Calculations on Ni2AlSi2 (P-3m1) with DFT-r2SCAN (remark: without LO-TO splitting) yield a highest zone-center phonon of 415 cm-1.

With DFT-r2SCAN, we obtain for Ta₂O₅ (C2/m) ((100)-plane biaxial strain: -2%) (remark: without LO-TO splitting) a highest zone-center phonon of 1031 cm-1.